Calculated properties

## Y2AgZn4Al3 (space group #115), neutral aluminum-site vacancy (4-fold site), supercell of 30 atoms
DFT-HSE06 results
density of states within about 0.4 eV of the Fermi level: 0.367 states/eV per atom